Compound	Space group	System	Method	Mean electron mass [m_e]
ordered CdS0.125Se0.875	Pm	+4.5% shear, axes [100] and [010]	DFT (PBE)	0.07